Compound; Space group; System; Functional; Remark; Result
Ba2Cu2CoO2Se2; I4/mmm; -; HSE06; -; largest spin moment on one atom 2.421 μB
V2Pt3Ir3; P-6m2; -; HSE06; -; calculated band gap 0.00 eV
YLuH4; P4/nmm; SL with (m, n) = (2, 2); r2SCAN; -; "resistivity from phonons at 300 K (in the basal plane) 15.34 μΩ cm; resistivity from phonons at 300 K (along c) 15.51 μΩ cm; electron-phonon coupling constant λ 0.319; electrons' mean free path at 300 K 9.649 nm"
ZrTi2N; Cmmm; -; r2SCAN+rVV10+SOC; -; "density of states within about 0.2 eV of the Fermi level 0.415 states/eV per atom; mean Fermi velocity 3.812 10⁵ m/s"
MgAs2O6; C2/m; -; PBEsol; -; calculated smallest direct gap 2.741 eV
BaRuAsO6; P312; -; PBEsol; not the ground state; formation energy -1.66 eV/atom
RuCuAl4; P3m1; -; MS-B86bl; -; calculated band gap 0.00 eV
Hf3ZrCN2; I4mm; -; MACE-MPA-0 (machine-learned potential); -; "shear modulus (Hill average) 129.6 GPa; Young's modulus (Hill average) 324.5 GPa; elastic constant C11 423.4 GPa; elastic constant C12 130.3 GPa; elastic constant C13 129.1 GPa; elastic constant C33 349.3 GPa"
VFeBi; P63/mmc; -; LDA; doubtful; magnetic moment 0.16 μB/atom
Sr2CdO3; I4/mmm; at 16 gigapascals; HSE06; -; calculated smallest direct gap 3.832 eV
CsKSe; R-3m; -; PBEsol; -; "shear modulus (Hill average) 6.72 GPa; Young's modulus (Hill average) 17.49 GPa; Poisson's ratio (Hill average) 0.301; longitudinal speed of sound in a polycrystal 2.678 km/s; transverse speed of sound in a polycrystal 1.428 km/s"
CaNiPd; Imma; -; HSEsol; -; calculated band gap 0.00 eV